[PBE0-D3(BJ)/SMD//B3LYP-D4 with 12 explicit outer waters] the aqueous equilibrium [In(C6H5O7)(H2O)4] ⇌ [In(C6H5O7)(OH)(H2O)2]⁻ + H2O + H⁺, ligand, in any protonation state: citrate (remark: the same calculation in ωB97M-V/SMD missed its lab check; the method's mean absolute error on like measurements is 2.2 log units): pKa at 25 °C = 1.0
[ωB97M-V/SMD//B3LYP-D4 with no outer waters and a literature proton hydration energy] reaction [Ru(C₃H₄N₂)(H₂O)₅]²⁺ ⇌ [Ru(C₃H₄N₂)(OH)(H₂O)₄]⁺ + H⁺ in aqueous solution, ligand, in any protonation state: pyrazole (remark: this method missed its lab check; the method's mean absolute error on like measurements is 4.1 log units): pKa at 25 °C = 8.4, standard Gibbs energy of reaction at 25 °C = 48.2 kJ/mol
[DLPNO-CCSD(T)/CBS//B3LYP-D4 plus ωB97M-V/SMD solvation with no outer waters and a literature proton hydration energy] aqueous protolysis reaction [In(C₂H₇NO)(H₂O)₄]³⁺ ⇄ [In(C₂H₇NO)(OH)(H₂O)₃]²⁺ + H⁺, ligand, in any protonation state: ethanolamine (remark: the same calculation in ωB97M-V/SMD missed its lab check; the method's mean absolute error on like measurements is 4.4 log units): pKa at 25 °C = 0.0
[ωB97M-V/SMD//B3LYP-D4 with 12 explicit outer waters] aqueous protolysis reaction [Ga(NH₃)₂(H₂O)₄]³⁺ ⇄ [Ga(NH₃)₂(OH)(H₂O)₃]²⁺ + H⁺ (remark: this method missed its lab check; the method's mean absolute error on like measurements is 1.6 log units): pKa at 25 °C = 2.3, standard Gibbs energy of reaction at 25 °C = 13.4 kJ/mol
[ωB97M-V/SMD//B3LYP-D4 with 12 explicit outer waters plus a DLPNO-CCSD(T) correction found without them] the aqueous equilibrium [WO(C2O4)(OH)2(H2O)] ⇌ [WO2(C2O4)(OH)(H2O)]⁻ + H⁺, ligand, in any protonation state: oxalate (remark: the same calculation in ωB97M-V/SMD missed its lab check; the method's mean absolute error on like measurements is 1.9 log units; a species often fell apart among outer waters; a structure keeps a stray imaginary mode): pKa at 25 °C = -4.1
[ωB97M-V/SMD//B3LYP-D4 with 12 explicit outer waters plus a DLPNO-CCSD(T) correction found without them] formation of the [Cu(OH)₄]⁻ anion by H⁺ release from aqueous [Cu(OH)₃(H₂O)] (remark: the same calculation in ωB97M-V/SMD missed its lab check; the method's mean absolute error on like measurements is 1.9 log units; a large T1 diagnostic): pKa at 25 °C = 6.1
[LC-ωPBE-D3(BJ)/SMD//B3LYP-D4 with no outer waters and a literature proton hydration energy] formation of the [Hf(C₆H₅O₇)(OH)₂(H₂O)₂]⁻ anion by H⁺ release from aqueous [Hf(C₆H₅O₇)(OH)(H₂O)₃], ligand, in any protonation state: citrate (remark: the same calculation in ωB97M-V/SMD missed its lab check; the method's mean absolute error on like measurements is 4.1 log units): pKa at 25 °C = 5.1
[r²SCAN-D4/SMD//B3LYP-D4 with 12 explicit outer waters] the aqueous equilibrium [Fe(NH3)(H2O)5]³⁺ ⇌ [Fe(NH3)(OH)(H2O)4]²⁺ + H⁺ (remark: the same calculation in ωB97M-V/SMD missed its lab check; the method's mean absolute error on like measurements is 2.6 log units): pKa at 25 °C = -0.7
[r²SCAN-D4/SMD//B3LYP-D4 with no outer waters and a literature proton hydration energy] reaction [AuCl₂(H₂O)₂]⁺(aq) ⇌ [AuCl₂(OH)(H₂O)](aq) + H⁺(aq) (remark: the same calculation in ωB97M-V/SMD missed its lab check; the method's mean absolute error on like measurements is 4.0 log units): pKa at 25 °C = -7.9
[PBE0-D3(BJ)/SMD//B3LYP-D4 with 12 explicit outer waters] the aqueous equilibrium [WOF4(H2O)] ⇌ [WOF4(OH)]⁻ + H⁺ (remark: the same calculation in ωB97M-V/SMD missed its lab check; the method's mean absolute error on like measurements is 2.2 log units): pKa at 25 °C = -4.4
[ωB97M-V/SMD//B3LYP-D4 with 12 explicit outer waters] reaction [Ti(H₃SiO₄)(OH)(H₂O)₄]²⁺ ⇌ [Ti(H₃SiO₄)(OH)₂(H₂O)₃]⁺ + H⁺ in aqueous solution, ligand, in any protonation state: silicate (remark: this method missed its lab check; the method's mean absolute error on like measurements is 1.6 log units): pKa at 25 °C = 1.9, standard Gibbs energy of reaction at 25 °C = 10.7 kJ/mol
[PBE0-D3(BJ)/SMD//B3LYP-D4 with 12 explicit outer waters] aqueous protolysis reaction [Ru(NH₂OH)(H₂O)₅]³⁺ ⇄ [Ru(NH₂OH)(OH)(H₂O)₄]²⁺ + H⁺, ligand, in any protonation state: hydroxylamine (remark: the same calculation in ωB97M-V/SMD missed its lab check; the method's mean absolute error on like measurements is 2.2 log units; a structure keeps a stray imaginary mode): pKa at 25 °C = -1.6
[DLPNO-CCSD(T)/CBS//B3LYP-D4 plus ωB97M-V/SMD solvation with no outer waters and a literature proton hydration energy] the aqueous equilibrium [ZnCl3(H2O)]⁻ ⇌ [ZnCl3(OH)]²⁻ + H⁺ (remark: the same calculation in ωB97M-V/SMD missed its lab check; the method's mean absolute error on like measurements is 4.4 log units): pKa at 25 °C = 13.5
[ωB97M-V/SMD//B3LYP-D4 with 12 explicit outer waters plus a DLPNO-CCSD(T) correction found without them] reaction [Co(OH)(H₂O)₅]²⁺ ⇌ [Co(OH)₂(H₂O)₄]⁺ + H⁺ in aqueous solution (remark: the same calculation in ωB97M-V/SMD missed its lab check; the method's mean absolute error on like measurements is 1.9 log units; a large T1 diagnostic): pKa at 25 °C = 5.5
[LC-ωPBE-D3(BJ)/SMD//B3LYP-D4 with no outer waters and a literature proton hydration energy] aqueous protolysis reaction [Ru(NH₂OH)₂(H₂O)₄]³⁺ ⇄ [Ru(NH₂OH)₂(OH)(H₂O)₃]²⁺ + H⁺, ligand, in any protonation state: hydroxylamine (remark: the same calculation in ωB97M-V/SMD missed its lab check; the method's mean absolute error on like measurements is 4.1 log units): pKa at 25 °C = -4.7
[ωB97M-V/SMD//B3LYP-D4 with 12 explicit outer waters] the aqueous equilibrium [Ti(C6H5O7)(OH)(H2O)2] ⇌ [Ti(C6H5O7)(OH)2(H2O)]⁻ + H⁺, ligand, in any protonation state: citrate (remark: this method missed its lab check; the method's mean absolute error on like measurements is 1.6 log units): pKa at 25 °C = 4.2, standard Gibbs energy of reaction at 25 °C = 23.9 kJ/mol
[DLPNO-CCSD(T)/CBS//B3LYP-D4 plus ωB97M-V/SMD solvation with no outer waters and a literature proton hydration energy] uptake of one H₂O molecule by [Si(C₂H₃O₂)₂(OH)₂](aq) yielding [Si(C₂H₃O₂)₂(OH)₃]⁻(aq) plus H⁺(aq), ligand, in any protonation state: acetate (remark: the same calculation in ωB97M-V/SMD missed its lab check; the method's mean absolute error on like measurements is 4.4 log units): pKa at 25 °C = 4.4
[PBE0-D3(BJ)/SMD//B3LYP-D4 with 12 explicit outer waters] reaction [CeO(H₂O)₆]²⁺ ⇌ [Ce(OH)₃(H₂O)₄]⁺ + H⁺ in aqueous solution (remark: the same calculation in ωB97M-V/SMD missed its lab check; the method's mean absolute error on like measurements is 2.2 log units): pKa at 25 °C = 4.9
[LC-ωPBE-D3(BJ)/SMD//B3LYP-D4 with no outer waters and a literature proton hydration energy] dissociation of C₆H₅N₃ into H⁺ and C₆H₄N₃⁻ in aqueous solution, ligand, in any protonation state: benzotriazole (remark: the same calculation in ωB97M-V/SMD missed its lab check; the method's mean absolute error on like measurements is 3.8 log units): pKa at 25 °C = 14.7
[r²SCAN-D4/SMD//B3LYP-D4 with no outer waters and a literature proton hydration energy] reaction [Cr(H₂PO₄)(H₂O)₅]²⁺ ⇌ [Cr(HPO₄)(H₂O)₅]⁺ + H⁺ in aqueous solution, ligand, in any protonation state: phosphate (remark: the same calculation in ωB97M-V/SMD missed its lab check; the method's mean absolute error on like measurements is 4.0 log units): pKa at 25 °C = -3.1
[LC-ωPBE-D3(BJ)/SMD//B3LYP-D4 with no outer waters and a literature proton hydration energy] formation of the [Sb(H₂SiO₄)(OH)₂(H₂O)]⁻ anion by H⁺ release from aqueous [Sb(H₃SiO₄)(OH)₂(H₂O)], ligand, in any protonation state: silicate (remark: the same calculation in ωB97M-V/SMD missed its lab check; the method's mean absolute error on like measurements is 4.1 log units): pKa at 25 °C = 13.3
[DLPNO-CCSD(T)/CBS//B3LYP-D4 plus ωB97M-V/SMD solvation with no outer waters and a literature proton hydration energy] the aqueous equilibrium C6H19N4⁺ ⇌ C6H18N4 + H⁺, ligand, in any protonation state: triethylenetetramine (remark: the same calculation in ωB97M-V/SMD missed its lab check; the method's mean absolute error on like measurements is 3.2 log units): pKa at 25 °C = 11.3
[PBE0-D3(BJ)/SMD//B3LYP-D4 with no outer waters and a literature proton hydration energy] reaction [Fe(CH₃N₅)(OH)(H₂O)₄]²⁺ ⇌ [Fe(CH₃N₅)(OH)₂(H₂O)₃]⁺ + H⁺ in aqueous solution, ligand, in any protonation state: 5-aminotetrazolate (remark: the same calculation in ωB97M-V/SMD missed its lab check; the method's mean absolute error on like measurements is 4.1 log units): pKa at 25 °C = 1.9
[ωB97M-V/SMD//B3LYP-D4 with 12 explicit outer waters] the aqueous equilibrium [Ge(C4H4O6)(OH)3(H2O)]⁻ ⇌ [Ge(C4H3O6)(OH)3]²⁻ + H2O + H⁺, ligand, in any protonation state: L-tartrate (remark: this method missed its lab check; the method's mean absolute error on like measurements is 1.6 log units): pKa at 25 °C = 5.4, standard Gibbs energy of reaction at 25 °C = 30.9 kJ/mol
[ωB97M-V/SMD//B3LYP-D4 with 12 explicit outer waters plus a DLPNO-CCSD(T) correction found without them] reaction [Sc(HO₂)(H₂O)₅]²⁺ ⇌ [Sc(HO₂)(OH)(H₂O)₄]⁺ + H⁺ in aqueous solution, ligand, in any protonation state: peroxide (remark: the same calculation in ωB97M-V/SMD missed its lab check; the method's mean absolute error on like measurements is 1.9 log units): pKa at 25 °C = 2.9
[ωB97M-V/SMD//B3LYP-D4 with 12 explicit outer waters plus a DLPNO-CCSD(T) correction found without them] the aqueous equilibrium [Ga(C3H4N2)(H2O)5]³⁺ ⇌ [Ga(C3H4N2)(OH)(H2O)4]²⁺ + H⁺, ligand, in any protonation state: imidazole (remark: the same calculation in ωB97M-V/SMD missed its lab check; the method's mean absolute error on like measurements is 1.9 log units): pKa at 25 °C = 1.7
[PBE0-D3(BJ)/SMD//B3LYP-D4 with no outer waters and a literature proton hydration energy] the aqueous equilibrium [CdF3(H2O)2]⁻ ⇌ [CdF3(OH)]²⁻ + H2O + H⁺ (remark: the same calculation in ωB97M-V/SMD missed its lab check; the method's mean absolute error on like measurements is 4.1 log units): pKa at 25 °C = 14.5
[r²SCAN-D4/SMD//B3LYP-D4 with no outer waters and a literature proton hydration energy] aqueous protolysis reaction [Ti(H₂O)₆]³⁺ ⇄ [Ti(OH)(H₂O)₅]²⁺ + H⁺ (remark: the same calculation in ωB97M-V/SMD missed its lab check; the method's mean absolute error on like measurements is 4.0 log units): pKa at 25 °C = -6.9
[PBE0-D3(BJ)/SMD//B3LYP-D4 with no outer waters and a literature proton hydration energy] the aqueous equilibrium [MnO3(OH)]⁻ ⇌ [MnO4]²⁻ + H⁺ (remark: the same calculation in ωB97M-V/SMD missed its lab check; the method's mean absolute error on like measurements is 4.1 log units): pKa at 25 °C = 12.9
[ωB97M-V/SMD//B3LYP-D4 with 12 explicit outer waters plus a DLPNO-CCSD(T) correction found without them] the aqueous equilibrium [Pd(OH)2(H2O)2] ⇌ [Pd(OH)3(H2O)]⁻ + H⁺ (remark: the same calculation in ωB97M-V/SMD missed its lab check; the method's mean absolute error on like measurements is 1.9 log units): pKa at 25 °C = 9.2
[PBE0-D3(BJ)/SMD//B3LYP-D4 with 12 explicit outer waters] the aqueous equilibrium [SeO2(OH)]⁻ ⇌ [SeO3]²⁻ + H⁺ (remark: the same calculation in ωB97M-V/SMD missed its lab check; the method's mean absolute error on like measurements is 2.2 log units): pKa at 25 °C = 7.5
[DLPNO-CCSD(T)/CBS//B3LYP-D4 plus ωB97M-V/SMD solvation with no outer waters and a literature proton hydration energy] acid dissociation [Ga(C₃H₃O₄)(H₂O)₅]²⁺ ⇌ [Ga(C₃H₂O₄)(H₂O)₄]⁺ + H₂O + H⁺ in water, ligand, in any protonation state: malonate (remark: the same calculation in ωB97M-V/SMD missed its lab check; the method's mean absolute error on like measurements is 4.4 log units): pKa at 25 °C = -5.7